DFT results

[r2SCAN+rVV10] single platinum adatom on suspended monolayer TiS2 (1T polytype) without defects, landing site, 48 atoms in the sheet supercell: WF, atom side = 5.70 eV
[r2SCAN+rVV10] clean Ru(0001) surface, inhibitor layer of hexamethyldisilazane (bound by SiMe3(NHSiMe3) → Si2C6H18N* + ½ H2), in-plane cell area 1.57 nm², areal density of 0.6 molecules/nm²: Φ = 3.97 eV
[r2SCAN+rVV10] fully strained (unrelaxed in-plane) epitaxial Pd layer on Ru(0001), film thickness 1 ML: Φ = 4.91 eV, shortest distance between the first layer and substrate Ru atoms = 2.75 Å, net Bader charge per atom of the first layer = -0.13 e, magnitude of the Hirshfeld spin population N↑ − N↓ per atom in the top layer = 0.00 Bohr magnetons, Ed − EF of the surface layer = -2.33 eV
[PBEsol on rescaled r2SCAN geometries] W (Im-3m, No. 229), isolated [100] nanowire with a diameter of 0.44 nm, made, 3-atom repeat unit (remark: this method missed its lab check on elements' work functions): work function Φ = 4.07 eV
[PBEsol on rescaled r2SCAN geometries] Au (Fm-3m), free-standing 0.55 nm diameter [110] nanowire, 4 atoms per repeat (remark: this method missed its lab check on elements' work functions): work function Φ = 5.31 eV
[rev-vdW-DF2] H/CoSi2(110) adlayer system with atomic H on the mixed Co/Si termination, slab area 1.21 × 10⁻¹⁴ cm² per cell: work function for an areal density of 9.9 adsorbates per nm² = 4.88 eV, q_Bader per adsorbate (average, 9.9 nm⁻²) = -0.45 e, work function for an areal density of 12.4 adsorbates per nm² = 4.86 eV, q_Bader per adsorbate (average, 12.4 nm⁻²) = -0.48 e, work function for an areal density of 14.8 adsorbates per nm² = 4.86 eV, q_Bader per adsorbate (average, 14.8 nm⁻²) = -0.48 e
[PBEsol on rescaled r2SCAN geometries] tantalum nitride TaN (P-6m2, No. 187), suspended (0001)-oriented film, 1.88 nm in thickness,, 13-atomic-layer slab with two Ta-terminated surfaces (remark: this method missed its lab check on elements' work functions): work function Φ = 5.17 eV
[rev-vdW-DF2] I adlayer on MnP-structured RhSi(011), Si-terminated, indexed in the b < a < c axis setting, slab area 1.58 × 10⁻¹⁴ cm² per cell: work function for an areal density of 10.1 adsorbates per nm² = 4.95 eV, q_Bader per adsorbate (average, 10.1 nm⁻²) = -0.16 e
[r2SCAN+rVV10] F-covered Al(100) at a coverage of 25.1 F atoms/nm², starting from the clean surface, periodic surface cell, 1.27 nm² in area (remark: a rebuilt layer, which a real surface needn't reach; this method missed its lab check on level shifts): Φ = 4.60 eV, change in work function from the unmodified surface = 0.18 eV
[rev-vdW-DF2] CHC adlayer on the Al-terminated Al3Ti (110) facet, slab area 1.4 × 10⁻¹⁴ cm² per cell: work function for an areal density of 0.7 adsorbates per nm² = 4.20 eV, q_Bader per adsorbate (average, 0.7 nm⁻²) = -2.92 e
[r2SCAN on rescaled PBEsol geometries] Co (Fm-3m, No. 225), suspended (110)-oriented film, 0.49 nm in thickness,, 4 ML thick (remark: this method missed its lab check on elements' work functions): work function Φ = 4.44 eV
[r2SCAN+rVV10] Rh adatom on free-standing graphene with a F-passivated six-atom pore (one ring missing), one F on each of the 6 rim atoms, landing site, 72 atoms in the sheet supercell: WF, atom side = 3.95 eV
[r2SCAN+rVV10] fully strained (unrelaxed in-plane) epitaxial Nb layer on Au(111), film thickness 1 ML: Φ = 4.99 eV, shortest distance between the first layer and substrate Au atoms = 2.85 Å, net Bader charge per atom of the first layer = 0.41 e, magnitude of the Hirshfeld spin population N↑ − N↓ per atom in the top layer = 0.26 Bohr magnetons, Ed − EF of the surface layer = 0.57 eV
[PBEsol on rescaled r2SCAN geometries] Cu (Fm-3m), free-standing 1.86 nm thick (111) film, 9 atomic layers (remark: this method missed its lab check on elements' work functions): work function Φ = 4.93 eV
[rev-vdW-DF2] adsorbed layer of Si atoms on Co/Si-terminated CoSi(100), slab area 1.17 × 10⁻¹⁴ cm² per cell (remark: at best metastable in rev-vdW-DF2): work function for an areal density of 16.2 adsorbates per nm² = 4.51 eV, q_Bader per adsorbate (average, 16.2 nm⁻²) = 0.08 e
[r2SCAN+rVV10] initially bare TiN(100), after adsorbing 11.2 O per nm², 0.71 nm² cell (remark: a rebuilt layer, which a real surface needn't reach; the slab may be too thin): Φ = 5.56 eV, change in work function from the unmodified surface = 2.76 eV
[PBEsol on rescaled r2SCAN geometries] titanium silicide TiSi2 (Cmcm, No. 63), suspended (001)-oriented film, 0.53 nm in thickness,, 3 ML thick (remark: this method missed its lab check on elements' work functions): work function Φ = 4.51 eV
[r2SCAN+rVV10] fully strained (unrelaxed in-plane) epitaxial Zn layer on Mg(0001), film thickness 1 ML: Φ = 4.32 eV, shortest distance between the first layer and substrate Mg atoms = 2.86 Å, magnitude of the Hirshfeld spin population N↑ − N↓ per atom in the top layer = 0.00 Bohr magnetons
[RPBE on rescaled r2SCAN geometries] ZrN (Fm-3m), free-standing 0.63 nm diameter [100] nanowire, 12 atoms per repeat, as Zr6N6 (remark: this method missed its lab check on elements' work functions): work function Φ = 2.44 eV
[r2SCAN+rVV10] pseudomorphic Al on Mg(0001), 2 monolayers: Φ = 4.41 eV, shortest distance between the first layer and substrate Mg atoms = 2.97 Å, magnitude of the Hirshfeld spin population N↑ − N↓ per atom in the top layer = 0.00 Bohr magnetons
[r2SCAN+rVV10] pseudomorphic Pb/ZrN(100) with a clean substrate surface, 2-monolayer film: Φ = 3.69 eV, shortest distance between the first layer and substrate Zr atoms = 3.17 Å, net Bader charge per atom of the first layer = -0.23 e, magnitude of the Hirshfeld spin population N↑ − N↓ per atom in the top layer = 0.00 Bohr magnetons
[r2SCAN+rVV10] one Pb atom on free-standing graphene with a single C vacancy whose 3 rim atoms are replaced by N, where it lands, in a periodic sheet of 71 atoms: WF, atom side = 3.18 eV
[r2SCAN meta-GGA] nickel silicide Ni2Si (Pnma, No. 62), isolated [010] nanowire with a diameter of 0.47 nm, made, 6 atoms/cell, cell formula Ni4Si2 (remark: this method missed its lab check on elements' work functions): work function Φ = 4.23 eV
[RPBE on rescaled r2SCAN geometries] NiSi (Pnma), free-standing 0.6 nm diameter [010] nanowire, 8 atoms per repeat, as Ni4Si4 (remark: this method missed its lab check on elements' work functions): work function Φ = 4.41 eV
[rev-vdW-DF2] RhAl(110) slab with Al/Rh termination and a N(CH3)2 adsorbate layer, slab area 1.01 × 10⁻¹⁴ cm² per cell (remark: at best metastable in rev-vdW-DF2; a forced packing, past saturation; may be far too high, as forms that rebuild the surface were set aside): work function for an areal density of 7.9 adsorbates per nm² = 3.66 eV, q_Bader per adsorbate (average, 7.9 nm⁻²) = -0.69 e
[PBEsol on rescaled r2SCAN geometries] Os (P63/mmc, No. 194), isolated [10-10] nanowire with a diameter of 0.95 nm, made, 24-atom repeat unit (remark: this method missed its lab check on elements' work functions): work function Φ = 4.76 eV
[r2SCAN+rVV10] pseudomorphic Hf on TiN(111) with a full monolayer of O on the next N sites, 3-monolayer film (remark: an idealized termination): Φ = 4.67 eV, shortest distance between the first layer and substrate O atoms = 2.30 Å, magnitude of the Hirshfeld spin population N↑ − N↓ per atom in the top layer = 0.45 Bohr magnetons, Ed − EF of the surface layer = 1.79 eV
[rev-vdW-DF2] one Ag atom on defect-free freestanding single-layer 1H-TaS2, landing site, 48 atoms in the sheet supercell: WF, atom side = 5.50 eV
[r2SCAN+rVV10] fully strained (unrelaxed in-plane) epitaxial Os layer on Ag(111), 3-monolayer film: Φ = 5.17 eV, shortest distance between the first layer and substrate Ag atoms = 2.87 Å, net Bader charge per atom of the first layer = -0.07 e, magnitude of the Hirshfeld spin population N↑ − N↓ per atom in the top layer = 0.00 Bohr magnetons, Ed − EF of the surface layer = -1.56 eV
[RPBE on rescaled r2SCAN geometries] RuAl intermetallic (Pm-3m, No. 221), suspended (110)-oriented film, 2.95 nm in thickness,, thickness: 14 atomic layers, adsorbate: N (ordered, top side only), coverage: 7.9 atoms/nm² (remark: this method missed its lab check on elements' work functions): mean work function φ (upper and lower surfaces) = 5.08 eV
[r2SCAN+rVV10] F-covered Mo(110) at a coverage of 21.5 F atoms/nm², starting from the clean surface, periodic surface cell, 0.84 nm² in area (remark: a rebuilt layer, which a real surface needn't reach; this method missed its lab check on level shifts): Φ = 6.55 eV, change in work function from the unmodified surface = 1.89 eV
[r2SCAN meta-GGA] tantalum phosphide TaP (I41md, No. 109), isolated [100] nanowire with a diameter of 0.6 nm, made, 6 atoms/cell, cell formula Ta3P3 (remark: this method missed its lab check on elements' work functions): work function Φ = 4.04 eV